[DFT-PBEsol] orthorhombic VFePt2 in Pmmn, orthorhombic, (100) face, 6.4 Å thick (remark: doubtful): net magnetic moment μ = 0.47 μB per atom